Calculated properties

1. alpha-aluminum phosphate, window: 150 550: HSE06 Raman scattering efficiency of the strongest peak in the 150–550 cm⁻¹ range (HSE06) 15.9 10⁻⁹ per cm and steradian, total Raman scattering efficiency in the 150–550 cm⁻¹ range (HSE06, LO modes excluded) 44.3 10⁻⁹ per cm and steradian, fraction of the full spectrum's integrated Raman intensity due to the strongest line from 150 to 550 cm⁻¹, calculated with HSE06 25 %, highest Γ-point phonon frequency without LO–TO splitting (HSE06) 1252 1/cm